Calculated properties

Q: What does r²SCAN give for Ta at the Σ13 (31-40)[0001] symmetric tilt grain boundary in hcp Ru (substituting for Ru 0.9 Å from the boundary plane, one solute atom per 0.83 nm²) (remark: this method missed its lab check)?
A: The segregation energy from a substitutional site in bulk Ru (negative if bound) is -0.42 eV.

Q: What does r²SCAN give for interfacial Al at coincident Ru(0001)/TaN(0001) (WC type, Ta-terminated) (on the most strongly compressed Ru site, 1.01 nm²/solute, 16:13 matched surface cells, rotated 13.9°, TaN strained by 2.2%/2.2%) (remark: not checked against measurements; an idealized interface, with no sites tried inside the TaN)?
A: The segregation energy from a substitutional site in bulk Ru (negative if bound) is -0.08 eV.